Computed values

TiTa₂Mo in Fm3̄m by r²SCAN => electron-phonon coupling constant λ 1.167, electron MFP at 300 K 2.084 nm
ZrWN in Imma by r²SCAN => electron-phonon coupling constant λ 0.454, electron MFP at 300 K 5.784 nm
Li₂PdAl in F4̄3m by PBEsol => electron-phonon coupling constant λ 0.355, electron MFP at 300 K 11.82 nm
Mg₂AuAg in Fm3̄m by r²SCAN => electron-phonon coupling constant λ 0.275, electron MFP at 300 K 22.10 nm
Nb₂Ti₂CN₂ in Imm2, lattice parameters set to Nb₂Mo₂CN₂ values by r²SCAN => electron-phonon coupling constant λ 0.638, electron MFP at 300 K 3.170 nm
CaNiCu in Imma by r²SCAN => electron-phonon coupling constant λ 0.166, electron MFP at 300 K 13.58 nm